DFT results

amorphous phase of InGaZnO4 (3 K/ps quench), In atom (neighbours O at 2.06, 2.18, 2.20, 2.27 and 2.29 Å; nearest metal Zn at 2.92 Å; 2.08 Å from the defect) at an O vacancy (charge +1; the missing O was bonded to 2 In and 1 Ga; nearest metals In at 2.0 Å, Ga at 2.0 Å, In at 2.1 Å, Ga at 3.3 Å and Zn at 3.5 Å)
functional: LAK on r2SCAN geometries
remark: not checked against measurements; a learned potential made the glass; it may ionize in a larger cell; the isotropic part lacks core polarization; this form is never the stable one in HSE06
isotropic part of the ¹¹⁵In hyperfine tensor: 790 MHz
¹¹⁵In A-tensor principal value (smallest by absolute value): 754 MHz
second-strongest principal hyperfine coupling to the indium-115 nucleus: 758 MHz
¹¹⁵In HFCC (largest-magnitude principal component): 858 MHz

amorphous In-Ga-O with In:Ga = 1:5, In atom (neighbours O at 2.06, 2.12, 2.16, 2.17, 2.27 and 2.36 Å; nearest metal Ga at 3.06 Å; 4.3 Å from the defect) at an O vacancy holding one H (charge 0; as H on metal; the missing O was bonded to 1 In and 2 Ga; nearest metals Ga at 1.8 Å, In at 2.1 Å, Ga at 2.7 Å, Ga at 3.5 Å and Ga at 3.6 Å)
functional: LAK on r2SCAN geometries
remark: not checked against measurements; a learned potential made the glass; it may ionize in a larger cell; the isotropic part lacks core polarization; this form is never the stable one in HSE06
isotropic part of the ¹¹⁵In hyperfine tensor: 139 MHz
¹¹⁵In A-tensor principal value (smallest by absolute value): 138 MHz
second-strongest principal hyperfine coupling to the indium-115 nucleus: 138 MHz
¹¹⁵In HFCC (largest-magnitude principal component): 142 MHz

amorphous InGaZnO_x (In/Ga/Zn molar ratio 3/1/1), In atom (neighbours O at 2.04, 2.11, 2.15, 2.17, 2.24 and 2.25 Å; nearest metal Zn at 2.91 Å; 3.69 Å from the defect) at interstitial H (charge 0; as H on metal; nearest metals Zn at 1.7 Å, In at 1.9 Å, In at 3.4 Å, In at 3.5 Å and Zn at 3.6 Å)
functional: HSE06 on r2SCAN geometries
remark: a learned potential made the glass; the structure isn't a minimum in HSE06; this method's Ga and In couplings were 30 to 70% too small in two measured radicals; the isotropic part lacks core polarization; this form is never the stable one in HSE06
isotropic part of the ¹¹⁵In hyperfine tensor: -61.8 MHz
¹¹⁵In A-tensor principal value (smallest by absolute value): -60.9 MHz
second-strongest principal hyperfine coupling to the indium-115 nucleus: -61.3 MHz
¹¹⁵In HFCC (largest-magnitude principal component): -63.0 MHz

amorphous In-Ga-Zn oxide (In:Ga:Zn = 1:1:4), In atom (neighbours O at 2.13, 2.14, 2.18, 2.25, 2.30 and 2.64 Å; nearest metal Zn at 2.88 Å; 4.76 Å from the defect) at an O vacancy (charge +1; the missing O was bonded to 1 Ga and 2 Zn; nearest metals Zn at 1.8 Å, Ga at 1.9 Å, Zn at 2.3 Å, Zn at 3.5 Å and Zn at 3.6 Å)
functional: r2SCAN meta-GGA
remark: not checked against measurements; a learned potential made the glass; this method's Ga and In couplings were 30 to 70% too small in two measured radicals; the isotropic part lacks core polarization; this form is never the stable one in HSE06
isotropic part of the ¹¹⁵In hyperfine tensor: 30.7 MHz
¹¹⁵In A-tensor principal value (smallest by absolute value): 29.6 MHz
second-strongest principal hyperfine coupling to the indium-115 nucleus: 29.9 MHz
¹¹⁵In HFCC (largest-magnitude principal component): 32.7 MHz

amorphous In-Ga-Zn oxide (In:Ga:Zn = 5:1:6), In atom (neighbours O at 2.05, 2.11, 2.13 and 2.19 Å; nearest metal Zn at 2.73 Å; 2.05 Å from the defect) at an O vacancy (charge +1; the missing O was bonded to 2 In and 2 Zn; nearest metals Zn at 2.0 Å, In at 2.0 Å, In at 2.1 Å, Zn at 2.2 Å and Zn at 3.1 Å)
functional: r2SCAN meta-GGA
remark: not checked against measurements; a learned potential made the glass; it may ionize in a larger cell; this method's Ga and In couplings were 30 to 70% too small in two measured radicals; the isotropic part lacks core polarization; this form is never the stable one in HSE06
isotropic part of the ¹¹⁵In hyperfine tensor: 1313 MHz
¹¹⁵In A-tensor principal value (smallest by absolute value): 1262 MHz
second-strongest principal hyperfine coupling to the indium-115 nucleus: 1270 MHz
¹¹⁵In HFCC (largest-magnitude principal component): 1406 MHz

amorphous In-Zn-O with In:Zn = 1:5, In atom (neighbours O at 2.08, 2.09, 2.09 and 2.11 Å; nearest metal Zn at 2.99 Å; 2.49 Å from the defect) at an O vacancy (charge +1; the missing O was bonded to 1 In and 4 Zn; nearest metals Zn at 2.0 Å, Zn at 2.0 Å, Zn at 2.0 Å, In at 2.5 Å and Zn at 2.7 Å)
functional: LAK on r2SCAN geometries
remark: not checked against measurements; a learned potential made the glass; it may ionize in a larger cell; the isotropic part lacks core polarization; this form is never the stable one in HSE06
isotropic part of the ¹¹⁵In hyperfine tensor: 65.0 MHz
¹¹⁵In A-tensor principal value (smallest by absolute value): 59.0 MHz
second-strongest principal hyperfine coupling to the indium-115 nucleus: 60.0 MHz
¹¹⁵In HFCC (largest-magnitude principal component): 77.0 MHz

amorphous InGaZnO_x (In/Ga/Zn molar ratio 2/1/2), In atom (neighbours O at 2.08, 2.09, 2.12, 2.24 and 2.29 Å; nearest metal Zn at 3.15 Å; 4.44 Å from the defect) at an O vacancy (charge +1; the missing O was bonded to 3 In and 1 Ga; nearest metals Ga at 1.8 Å, In at 2.4 Å, In at 2.4 Å, In at 2.5 Å and Ga at 3.6 Å)
functional: r2SCAN meta-GGA
remark: not checked against measurements; a learned potential made the glass; this method's Ga and In couplings were 30 to 70% too small in two measured radicals; the isotropic part lacks core polarization; this form is never the stable one in HSE06
isotropic part of the ¹¹⁵In hyperfine tensor: 81.9 MHz
¹¹⁵In A-tensor principal value (smallest by absolute value): 80.9 MHz
second-strongest principal hyperfine coupling to the indium-115 nucleus: 81.5 MHz
¹¹⁵In HFCC (largest-magnitude principal component): 83.3 MHz

amorphous In-Ga-Zn oxide (In:Ga:Zn = 1:2:1), In atom (neighbours O at 2.07, 2.11, 2.13, 2.16 and 2.20 Å; nearest metal Zn at 2.97 Å; 4.69 Å from the defect) at an O vacancy (charge +1; the missing O was bonded to 2 Ga and 1 Zn; nearest metals Zn at 1.8 Å, Ga at 1.8 Å, Ga at 2.9 Å, Ga at 3.2 Å and Ga at 3.2 Å)
functional: r2SCAN meta-GGA
remark: not checked against measurements; a learned potential made the glass; this method's Ga and In couplings were 30 to 70% too small in two measured radicals; the isotropic part lacks core polarization; this form is never the stable one in HSE06
isotropic part of the ¹¹⁵In hyperfine tensor: 56.7 MHz
¹¹⁵In A-tensor principal value (smallest by absolute value): 53.5 MHz
second-strongest principal hyperfine coupling to the indium-115 nucleus: 53.9 MHz
¹¹⁵In HFCC (largest-magnitude principal component): 62.6 MHz

amorphous In-Ga-Zn oxide (In:Ga:Zn = 5:1:3), In atom (neighbours O at 2.05, 2.08, 2.11, 2.17 and 2.26 Å; nearest metal Zn at 3.23 Å; 4.68 Å from the defect) at an O vacancy (charge +1; the missing O was bonded to 1 In, 1 Ga and 1 Zn; nearest metals Ga at 1.6 Å, Zn at 1.7 Å, In at 2.3 Å, Zn at 3.4 Å and In at 3.5 Å)
functional: HSE06 on r2SCAN geometries
remark: not checked against measurements; a learned potential made the glass; it may ionize in a larger cell; this method's Ga and In couplings were 30 to 70% too small in two measured radicals; the isotropic part lacks core polarization; this form is never the stable one in HSE06
isotropic part of the ¹¹⁵In hyperfine tensor: 103 MHz
¹¹⁵In A-tensor principal value (smallest by absolute value): 97.0 MHz
second-strongest principal hyperfine coupling to the indium-115 nucleus: 98.0 MHz
¹¹⁵In HFCC (largest-magnitude principal component): 112 MHz

amorphous InGaZnO_x (In/Ga/Zn molar ratio 10/1/1), In atom (neighbours O at 2.17, 2.18, 2.18, 2.23, 2.25 and 2.27 Å; nearest metal In at 3.08 Å; 4.69 Å from the defect) at an O vacancy (charge +1; the missing O was bonded to 3 In; nearest metals In at 2.0 Å, In at 2.2 Å, In at 2.3 Å, In at 3.1 Å and In at 3.6 Å)
functional: r2SCAN meta-GGA
remark: not checked against measurements; a learned potential made the glass; it may ionize in a larger cell; this method's Ga and In couplings were 30 to 70% too small in two measured radicals; the isotropic part lacks core polarization; this form is never the stable one in HSE06
isotropic part of the ¹¹⁵In hyperfine tensor: 143 MHz
¹¹⁵In A-tensor principal value (smallest by absolute value): 142 MHz
second-strongest principal hyperfine coupling to the indium-115 nucleus: 143 MHz
¹¹⁵In HFCC (largest-magnitude principal component): 145 MHz

amorphous InGaZnO_x (In/Ga/Zn molar ratio 1/1/2), In atom (neighbours O at 2.05, 2.11, 2.15 and 2.17 Å; nearest metal Ga at 3.38 Å; 2.2 Å from the defect) at an O vacancy (charge +1; the missing O was bonded to 2 In and 1 Ga; nearest metals Ga at 1.8 Å, In at 2.2 Å, In at 2.2 Å, Ga at 3.3 Å and Ga at 3.5 Å)
functional: LAK on r2SCAN geometries
remark: not checked against measurements; a learned potential made the glass; it may ionize in a larger cell; the isotropic part lacks core polarization; this form is never the stable one in HSE06
isotropic part of the ¹¹⁵In hyperfine tensor: 348 MHz
¹¹⁵In A-tensor principal value (smallest by absolute value): 340 MHz
second-strongest principal hyperfine coupling to the indium-115 nucleus: 344 MHz
¹¹⁵In HFCC (largest-magnitude principal component): 359 MHz

amorphous InGaZnO_x (In/Ga/Zn molar ratio 3/2/1), In atom (neighbours O at 2.13, 2.17, 2.23, 2.25, 2.27 and 2.29 Å; nearest metal Ga at 3.16 Å; 5.07 Å from the defect) at an O vacancy (charge +1; the missing O was bonded to 1 In, 2 Ga and 1 Zn; nearest metals In at 2.0 Å, Ga at 2.0 Å, Zn at 2.5 Å, Ga at 2.5 Å and Ga at 3.5 Å)
functional: r2SCAN meta-GGA
remark: not checked against measurements; a learned potential made the glass; this method's Ga and In couplings were 30 to 70% too small in two measured radicals; the isotropic part lacks core polarization; this form is never the stable one in HSE06
isotropic part of the ¹¹⁵In hyperfine tensor: 32.2 MHz
¹¹⁵In A-tensor principal value (smallest by absolute value): 31.0 MHz
second-strongest principal hyperfine coupling to the indium-115 nucleus: 31.4 MHz
¹¹⁵In HFCC (largest-magnitude principal component): 34.2 MHz

amorphous In-Zn-O with In:Zn = 1:2, In atom (neighbours O at 2.05, 2.07, 2.08 and 2.30 Å; nearest metal Zn at 2.86 Å; 2.09 Å from the defect) at an O vacancy (charge +1; the missing O was bonded to 2 In and 1 Zn; nearest metals Zn at 1.7 Å, In at 2.1 Å, In at 2.1 Å, Zn at 2.9 Å and Zn at 3.2 Å)
functional: r2SCAN meta-GGA
remark: not checked against measurements; a learned potential made the glass; this method's Ga and In couplings were 30 to 70% too small in two measured radicals; the isotropic part lacks core polarization; this form is never the stable one in HSE06
isotropic part of the ¹¹⁵In hyperfine tensor: 664 MHz
¹¹⁵In A-tensor principal value (smallest by absolute value): 619 MHz
second-strongest principal hyperfine coupling to the indium-115 nucleus: 621 MHz
¹¹⁵In HFCC (largest-magnitude principal component): 754 MHz

amorphous In-Zn-O with In:Zn = 5:1, In atom (neighbours O at 2.05, 2.14, 2.20, 2.26 and 2.32 Å; nearest metal In at 3.29 Å; 3.48 Å from the defect) at an O vacancy (charge +1; the missing O was bonded to 3 In; nearest metals In at 2.3 Å, In at 2.4 Å, In at 2.8 Å, In at 3.0 Å and In at 3.2 Å)
functional: HSE06 on r2SCAN geometries
remark: not checked against measurements; a learned potential made the glass; it may ionize in a larger cell; this method's Ga and In couplings were 30 to 70% too small in two measured radicals; the isotropic part lacks core polarization; this form is never the stable one in HSE06
isotropic part of the ¹¹⁵In hyperfine tensor: 173 MHz
¹¹⁵In A-tensor principal value (smallest by absolute value): 171 MHz
second-strongest principal hyperfine coupling to the indium-115 nucleus: 172 MHz
¹¹⁵In HFCC (largest-magnitude principal component): 176 MHz

amorphous InGaZnO_x (In/Ga/Zn molar ratio 2/3/1), In atom (neighbours O at 2.09, 2.12, 2.19 and 2.39 Å; nearest metal Zn at 2.77 Å; 1.88 Å from the defect) with the most spin in its sphere at an O vacancy (charge +1; the missing O was bonded to 2 In, 1 Ga and 1 Zn; nearest metals Zn at 1.6 Å, In at 1.9 Å, In at 2.4 Å, Ga at 2.6 Å and Ga at 3.7 Å)
functional: LAK on r2SCAN geometries
remark: not checked against measurements; a learned potential made the glass; it may ionize in a larger cell; the isotropic part lacks core polarization; this form is never the stable one in HSE06
isotropic part of the ¹¹⁵In hyperfine tensor: 5655 MHz
¹¹⁵In A-tensor principal value (smallest by absolute value): 5566 MHz
second-strongest principal hyperfine coupling to the indium-115 nucleus: 5571 MHz
¹¹⁵In HFCC (largest-magnitude principal component): 5829 MHz

amorphous InGaZnO_x (In/Ga/Zn molar ratio 1/3/2), In atom (neighbours O at 2.06, 2.09, 2.22, 2.36 and 2.42 Å; nearest metal Zn at 2.93 Å; 2.07 Å from the defect) with the most spin in its sphere at an O vacancy (charge +1; the missing O was bonded to 2 In, 1 Ga and 1 Zn; nearest metals In at 2.1 Å, Zn at 2.2 Å, In at 2.4 Å, Ga at 3.0 Å and Zn at 3.1 Å)
functional: LAK on r2SCAN geometries
remark: not checked against measurements; a learned potential made the glass; the isotropic part lacks core polarization; this form is never the stable one in HSE06
isotropic part of the ¹¹⁵In hyperfine tensor: 2327 MHz
¹¹⁵In A-tensor principal value (smallest by absolute value): 2267 MHz
second-strongest principal hyperfine coupling to the indium-115 nucleus: 2271 MHz
¹¹⁵In HFCC (largest-magnitude principal component): 2442 MHz

amorphous In-Ga-O with In:Ga = 1:2, In atom (neighbours O at 2.03, 2.06, 2.08 and 2.14 Å; nearest metal Ga at 3.00 Å; 2.37 Å from the defect) at an O vacancy (charge +1; the missing O was bonded to 1 In and 2 Ga; nearest metals Ga at 1.5 Å, Ga at 1.9 Å, In at 2.4 Å, Ga at 3.5 Å and Ga at 3.5 Å)
functional: HSE06 on r2SCAN geometries
remark: not checked against measurements; a learned potential made the glass; this method's Ga and In couplings were 30 to 70% too small in two measured radicals; the isotropic part lacks core polarization; this form is never the stable one in HSE06
isotropic part of the ¹¹⁵In hyperfine tensor: 125 MHz
¹¹⁵In A-tensor principal value (smallest by absolute value): 114 MHz
second-strongest principal hyperfine coupling to the indium-115 nucleus: 115 MHz
¹¹⁵In HFCC (largest-magnitude principal component): 144 MHz